diffusion of the Ti self-interstitial along the coincidence interface of C54 TiSi2(001) with Ru(0001), matched at 1:3 surface cells, rotated by 29.9°, Ru strained by 2% and 1.4%, with a the shortest axis and c the longest by DFT (PBEsol) (remark: the same calculation in r2SCAN missed its lab check; an idealized interface; metastable, as the host can rebuild around the defect; the defect's lowest form includes an antisite, and might come apart; a path might leave an antisite behind) -> migration barrier in the easiest direction minus the bulk's, plus the segregation energy 0.47 eV
diffusion of the Si vacancy along the coincidence interface of tetragonal MoSi2(110) with Ru(0001), matched at 7:19 surface cells, rotated by 4.2°, Ru strained by 1.6% and 1.3% by RPBE (remark: the same calculation in r2SCAN missed its lab check; an idealized interface) -> migration barrier in the easiest direction minus the bulk's, plus the segregation energy -0.30 eV
diffusion of the Si vacancy along the (103)[010] symmetric tilt grain boundary in C11b WSi2 by DFT (PBEsol) (remark: not checked against measurements) -> migration barrier in the easiest direction minus the bulk's, plus the segregation energy -0.73 eV